First-principles data

| Compound | Symmetry | System | Method | Remark | top zone-centre optical mode [cm^-1] |
|---|---|---|---|---|---|
| orthorhombic PtFeCoNi | Pmm2 | - | MACE-MPA-0 (machine-learned potential) | without LO-TO splitting | 211 |
| rhombohedral BaAl2HfO6 | R32 | - | MACE-MPA-0 (machine-learned potential) | without LO-TO splitting | 739 |
| trigonal Sr2TiMnTe6 | P-3m1 | - | MACE-MPA-0 (machine-learned potential) | without LO-TO splitting | 209 |
| tetragonal Ti2AlCu | P4/mmm | - | PET-OMat-S (machine-learned potential) | without LO-TO splitting | 310 |
| L12 Ni3Fe | Pm-3m | pressure: 2.5 GPa | EAM (force field) | without LO-TO splitting | 453 |
| monoclinic Ge2Si | C2/m | - | AM05 | without LO-TO splitting | 460 |
| tetragonal MoCrNi2 | P4/mmm | - | SevenNet-0 (machine-learned potential) | without LO-TO splitting | 288 |
| hexagonal Na2MgSn | P6_3/mmc | uniaxial strain ε = -1% along [0001] | WC | without LO-TO splitting | 256 |